Computed values

At the PBEsol ΔSCF on r²SCAN+rVV10 geometries level, a P atom (bonded to 3 H, and to Ti of the surface) of intact adsorbed PH3 on clean C54 TiSi2(001) surface (coverage 0.64 × 10¹⁴ cm⁻²) (remark: not checked against measurements; the thin slab distorts; the surface is metastable, as it has a lower form; at best metastable, as a reacted form is lower) shows a ΔBE(P 2p3/2) vs. P bonded to 3 H in gas-phase PH3, after adding the work function Φ of the adsorbate-free surface of -2.17 eV. According to DFT-r2SCAN, an O atom (bonded to 2 In and 2 Zn at 1.97 to 2.20 Å) (the higher in coupling of 2 such) in a-InZnO (In:Zn = 1:2) (quenched sample no. 1, free of defects) (remark: such values missed their lab check; a learned potential made the glass) has a nuclear quadrupole coupling constant C_Q of ¹⁷O of 2.02 MHz and an electric field gradient asymmetry parameter of 0.61. According to RPBE, a regular Si-O bond near the interface of SiO2 on the polar faces of Al0.25Ga0.75N (1.6 Å into the amorphous SiO2 from interface 1, the metal face, (0001), of Al0.25Ga0.75N against SiO2, total charge 0, reaction: Si-O + H2 → Si-H + H-O) (remark: one path at one site in one model; may include a change elsewhere in the stack; not checked against measurements) has an energy barrier from the initial state to the transition state of 1.24 eV, a reverse reaction barrier of 1.58 eV and a reaction energy of -0.34 eV. According to PW6B95-D3(BJ)//ωB97X-D3(BJ), the gas-phase reaction MoOF4 + C6H5OH → MoO(OC6H5)F3 + HF (second reactant: a molecular model of a phenolic hydroxyl; surface modeled: an oxidised carbon mask, or a resist) (remark: not checked against measurements) has a ΔH_rxn at 298 K of -5.9 kJ mol⁻¹.